Computed values

crystalline tungsten on top of a-HfO2, with 7 O/nm² at the interface; DFT-r2SCAN (remark: a learned potential made the glass; this method failed its lab check); effective work function (EWF) 4.065 eV
film of nickel monoaluminide (110) on titanium monoboride (101) (FeB structure); r2SCAN+rVV10; W_sep 3.05 J/m²; interfacial work of adhesion (bounded above by 2γ of the metal) 3.05 J/m²; equilibrium wetting angle θ_eq 58 °; interfacial distance 1.57 angstrom